First-principles data

1. RbMgIrCl₆ in P312, neutral interstitial Rb, 27-atom cell, from the pure elements: hybrid DFT (HSE06) (remark: doubtful: it includes the strain energy of another functional's geometry) formation energy E_f -0.18 eV
2. HfRuPtSi₂ in I4̄m2, (100) facet, 3.9 Å film: HISS+SOC computed Eg 0.00 eV
3. Sr₂Cu in I4/mmm: mBEEF (remark: doubtful: it includes the strain energy of another functional's geometry) heat of formation 0.02 eV atom⁻¹
4. V₄CP₂N in P3̄m1: DFT (PBEsol) average DOS within approximately ±0.4 eV of the Fermi level 0.611 states/eV per atom
5. Ba₈Pd₃Cu in R3̄m: r²SCAN+rVV10 average DOS within approximately ±0.4 eV of the Fermi level 0.771 states/eV per atom
6. Nb₅In in P4/mmm, (110) facet, 9.6 Å film: r²SCAN+rVV10 workfunction 4.68 eV
7. NbPt₃Ni₈ in P3m1, neutral vacancy on the Ni sublattice (site 1 of 4), 36-atom cell: DFT (r2SCAN) average DOS within approximately ±0.4 eV of the Fermi level 1.018 states/eV per atom, spin polarization ratio near the Fermi energy -46.91 %, net spin magnetization integrated over the cell 13.2 Bohr magnetons, largest local spin magnetic moment μ_spin 0.806 Bohr magnetons
8. Rb3KAu2Sb2 in Pm, Na substituting for Rb (site 1 of 3), 1 in 12: PET-MAD-S 1.6 (machine-learned potential) energy of substitution 0.36 eV
9. As₂SSe₂ in R3̄m, neutral interstitial Li atom, 35-atom cell, from the pure elements: PET-OMat-S+D3(BJ) (machine-learned potential) formation energy E_f -1.33 eV
10. BaAuIn₂Ge in Fmm2: DFT (r2SCAN) V/N 26.0 Å3/atom
11. LaRu₂GeSi in I4mm, neutral Ge on the Si site, 25-atom cell: HSE12 average DOS within approximately ±0.4 eV of the Fermi level 0.316 states/eV per atom
12. Ca2Ag in I4/mmm, (100) surface, 5.5 Å film: HISS (remark: doubtful) average DOS within approximately ±0.2 eV of the Fermi level 0.696 states/eV per atom
13. BaPtAs₂O₈ in C2/m, Sn at the As position, 1 in 6: SOGGA net spin magnetization integrated over the cell 1 Bohr magnetons, largest local spin magnetic moment μ_spin 0.305 Bohr magnetons
14. Na₃Sr₂CaSb₂Bi in Amm2, (010) facet, 20.9 Å film: vdW-DF2 E_vac − E_VBM 3.15 eV
15. Mg₂CuAl in P6₃/mmc, (112̄0) facet, 10.9 Å film: HSEsol workfunction 4.11 eV
16. SnSi3 in P-4m2, As substituting for Sn (site 2 of 2), 1 in 6: BEEF-vdW energy of substitution 0.18 eV